crystal  space group  theory  remark  result
monoclinic Au3Ir4Fe2  C2/m, No. 12  PET-OMat-S (machine-learned potential)  -  formation energy from the elements 0.24 eV/atom
tetragonal WU2  I4/mmm, No. 139  MACE-MPA-0 (machine-learned potential)  without LO-TO splitting  ω_max(Γ) 113 cm^-1
hexagonal NiSe  -  DFT (r2SCAN)  -  K_0 125 GPa
monoclinic WNbS2Se2  Pm, No. 6  SevenNet-0 (machine-learned potential)  doubtful: it includes the strain energy of another functional's geometry  formation energy from the elements -0.80 eV/atom